{"compound": "VAl₃O₆", "space_group": "C2/m", "system": "ion: H, by: interstitial, directions: 1", "method": "r2SCAN+U (on a learned potential's structures, which DFT didn't relax again where its forces were small, with any size correction from that potential's own relaxations)", "migration barrier for interstitial H along the easiest path [eV]": 0.13}